Simulation summary

| compound | symmetry | case | theory | remark | result |
|---|---|---|---|---|---|
| Ru2Hf2C3 | C2/m | +2.25% uniaxial strain along [001], other dimensions held | DFT (PBEsol) | - | density of states within about 0.2 eV of the Fermi level 0.529 states/eV per atom; energy relative to the unstrained cell 6.667 meV/atom; uniaxial stress, positive in tension 7.918 GPa |
| Pb3CdSSe3 | P4mm | - | rSCAN | doubtful: it includes the strain energy of another functional's geometry | energy of formation -0.64 eV/atom |
| Sc2Al2GaN5 | R-3m | - | HSE06 hybrid DFT | - | density 4.870 g/cm³; mean distance to the nearest neighbour 2.111 Å; lattice constant a 3.025 Å; lattice constant c 36.61 Å; mean distance from the Al site to its 6 nearest neighbours 2.087 Å |
| Hf2RuGe2 | P4/mbm, No. 127 | - | DFT (PBEsol) | - | energy of formation -0.73 eV/atom |
| C6H8N10O10 | P-1, No. 2 | at 1.5 GPa | HSE06+D3 | - | theoretical smallest direct gap 3.451 eV |
| MgCdSe2 | I-42d, No. 122 | - | HSE06 hybrid DFT | - | energy of formation -1.09 eV/atom |
| B4As3P | P-43m, No. 215 | - | B1WC | - | theoretical smallest direct gap 2.018 eV |
| Sb2Si3S9 | P63/m, No. 176 | +2% biaxial strain in the (0001) plane, other dimensions held | DD-PBE0 | - | theoretical smallest direct gap 2.938 eV |
| In4AlAs5 | Cm, No. 8 | +1.5% biaxial strain in the (100) plane, other dimensions held | r2SCAN meta-GGA | - | energy relative to the unstrained cell 5.347 meV/atom; mean in-plane stress, positive in tension 2.054 GPa |
| BaZnO2 | P4/nmm, No. 129 | - | r2SCAN meta-GGA | - | energy of formation -2.27 eV/atom |
| PdPt2AgO6 | Cmmm, No. 65 | - | AM05 | - | density of states within about 0.2 eV of the Fermi level 0.373 states/eV per atom |
| Ge3Se2S | Amm2, No. 38 | +0.8% biaxial strain in the (001) plane | r2SCAN+rVV10 | - | volume 23.3 Å³/atom |